Simulation summary

Task: estimate the r2SCAN+U shifted to the HSE06 gap result for SrNi2(PO4)2 (P-1).
Answer: direct optical absorption onset E_onset at 1 μm⁻¹ 4.98 eV, calculated absorption onset relative to the band gap 0.03 eV, direct optical absorption onset E_onset at 10 μm⁻¹ 5.96 eV, coefficient of direct absorption for 589 nm light 0.00 per μm and photovoltaic efficiency limit of a 0.5 μm film from direct optical transitions 0.0 %